First-principles data

Compound; Symmetry; Theory; Result
half-Heusler ScPtSb; -; r2SCAN meta-GGA; "ρ_calc 9.38 g/cc; energy relative to competing phases -265 meV per atom; cohesive energy 5.39 eV per atom"
dimanganese phosphide; P-62m, hexagonal; DFT (PBEsol); E_form -0.54 eV per atom
YTh2HO5; P3m1; DFT (PBE); net magnetization 0.00 μB per atom
Na3InCl6; P63/mcm; r2SCAN+rVV10; E_form -1.86 eV per atom